Computed values

- ordered Mg0.5Zn0.5S (space group I-42d, No. 122): r2SCANh net magnetic moment μ 0.00 Bohr magnetons per atom
- Na3Fe4O7 (space group P1, No. 1): r2SCAN+U net magnetic moment μ 0.00 Bohr magnetons per atom
- cerium(III) vanadate (space group I4_1/amd, No. 141): DFT-PBE net magnetic moment μ 0.17 Bohr magnetons per atom
- Lu2YHfN4 (space group P4/mmm, No. 123): DFT-r2SCAN net magnetic moment μ 0.00 Bohr magnetons per atom
- CeAuSn (space group P6_3mc, No. 186): DFT-r2SCAN net magnetic moment μ 0.00 Bohr magnetons per atom
- KIr2Si2 (space group I4/mmm, No. 139): DFT-r2SCAN net magnetic moment μ 0.00 Bohr magnetons per atom
- Mg6MnVS8 (space group Fm-3m): DFT-PBE net magnetic moment μ 0.00 Bohr magnetons per atom
- ordered ScGa0.5Al0.5 (space group Cmcm, No. 63): DFT-r2SCAN (remark: the magnetic order is undecided) net magnetic moment μ 0.07 Bohr magnetons per atom